DFT results

We ran harmonic transition-state theory on r2SCAN+rVV10//rev-vdW-DF2 on hydrogen transfer from adsorbed Si$_{2}$H$_{6}$ to the Si-terminated TiSi(210) surface (b < c < a setting) to form adsorbed SiH$_{3}$SiH$_{2}$ (remark: the same calculation in rev-vdW-DF2 missed its lab check on barriers; the barrier may be far too high, as the path may not begin at the reactant's lowest pose; no saddle, as the path falls straight to the products) and found that its log₁₀(k_−1/s⁻¹), reverse step, per site with θ = 1 for each reacting adsorbate, T = 300 °C is 7.2.
When the reaction Ru(C6H6)(chd)* + O* → Ru(cyclo[CH2CHCHCHCHCH])(C6H6)* + OH* on Ru(10-11) (chd: 1,3-cyclohexadiene) is calculated with harmonic transition-state theory on RPBE//rev-vdW-DF2 (remark: an adsorbate's ring lies on the surface, and has nearly left its metal), the log₁₀(k_−1/s⁻¹), reverse step, per site with θ = 1 for each reacting adsorbate, T = 300 °C is -22.3.